Simulation summary

amorphous mixed oxide of indium, gallium and zinc in the atomic proportions 10:1:1, O atom (bonded to 3 In and 1 Ga; 3.47 Å from the defect) at interstitial H (charge -1; as H on metal; nearest metals In at 1.8 Å, In at 2.1 Å, In at 2.9 Å, In at 2.9 Å and In at 3.2 Å) by DFT (r2SCAN) (remark: such values missed their lab check; a learned potential made the glass; usually not the lowest form at this charge) -> quadrupole coupling C_Q of ¹⁷O 2.90 MHz, field-gradient asymmetry η 0.73